DFT results

| crystal | symmetry | theory | result |
|---|---|---|---|
| GeMoO5 | P4/nmm, #129 | r²SCAN+rVV10 | formation enthalpy -1.88 eV atom⁻¹ |
| Sr3PtN2S2 | P4/mmm, #123 | r2SCAN meta-GGA | atomic volume 21.9 Å3/atom |
| Ga2O3 | Cc, #9 | DD-RSH-CAM with spin-orbit coupling | offset of the lowest direct gap above the band gap calculated with DD-RSH-CAM 0.00 eV |
| Ni2HfO5 | P-1, #2 | r²SCAN+U | magnetization M 0.00 μB/atom |